Task: estimate the r2SCAN result for a 2D form of TaWMoS6.
Answer: work function 5.91 eV

Task: estimate the PBE+SOC result for a 2D form of ZrSnSe4 (with the lattice vectors of TiSnSe4).
Answer: work function 5.84 eV

Q: What does PW91 give for a 2D form of Zr2Ti2Te3Se5?
A: The work function is 5.15 eV.

Task: estimate the PBEsol result for a 2D form of AlTaSe2Te2 (uniaxial strain of +3% parallel to the shortest primitive vector, no Poisson relaxation) (remark: doubtful).
Answer: work function 4.96 eV

Task: estimate the LDA result for a 2D form of Nb2Se3Te (remark: doubtful).
Answer: work function 5.65 eV

Task: estimate the HSEsol result for a 2D form of TiSnSSe3 (remark: doubtful: this k-mesh is coarse for a metal).
Answer: work function 5.83 eV

Q: What does LDA give for a sheet of C (-2.4% biaxial strain in its plane)?
A: The work function is 4.39 eV.

Q: What does PBEsol give for a 2D form of Mo2ReS5Se (uniaxial Δa/a_0 = -2%, with a the shortest lattice vector) (remark: doubtful)?
A: The work function is 4.43 eV.

Task: estimate the PBEsol result for a 2D form of SnZrSe2Te2 (remark: doubtful).
Answer: work function 5.57 eV

Q: What does PBE give for a 2D form of CuGeO2 (with the lattice vectors of CuSnO2) (remark: doubtful)?
A: The work function is 5.15 eV.

Q: What does vdW-DF-cx give for a 2D form of PdTiMoSe6 (-1.2% equibiaxial in-plane strain) (remark: doubtful)?
A: The work function is 5.26 eV.

Q: What does PBE+U give for a 2D form of NiO (remark: doubtful: the run may have ended in a false, metastable or unconverged electronic or spin state)?
A: The work function is 4.93 eV.

Q: What does LDA give for a 2D form of Ge2S2TeSe (+1.6% equibiaxial in-plane strain) (remark: doubtful)?
A: The work function is 5.18 eV.

Task: estimate the PBEsol result for a 2D form of HfZrVSe6 (+1% equibiaxial in-plane strain) (remark: doubtful).
Answer: work function 5.50 eV

Task: estimate the PBEsol result for a sheet of SnZrS2Se2 (on the lattice of SnPtS2Se2).
Answer: work function 5.93 eV

Task: estimate the PBEsol result for a 2D form of GeInSbTe4 (remark: doubtful).
Answer: work function 4.49 eV